Computed values

1. SnGe₂O₆ (C222): DFT-PBEsol m_e* 0.39 m_0
2. Ga₂AlP₃ (P6₃mc): DFT-PBEsol m_e* 0.33 m_0
3. rock-salt CaSe: DFT-PBEsol m_e* 0.37 m_0
4. 8H-ZnS, -3% (0001) biaxial strain: DFT (LDA) m_e* 0.18 m_0 [measured: unstrained ZnS (phase not stated): electron mass 0.28 m_e (at Γ)]
5. α-MnSO₄, +1.5% (100) biaxial strain: DFT (LDA) m_e* 1.93 m_0
6. ordered Sn₀.₅Ge₀.₅Se₀.₂₅Te₀.₇₅ (Cm), -1% strain applied along the [001] axis: DFT-PBEsol (remark: doubtful: the gap is so narrow that the bands may be inverted) m_e* 0.32 m_0
7. Sr₂HfSnO₆ (Fm3̄m): r2SCAN+rVV10 m_e* 0.36 m_0
8. beta-Lu₂Si₂O₇: DFT (r2SCAN) m_e* 0.48 m_0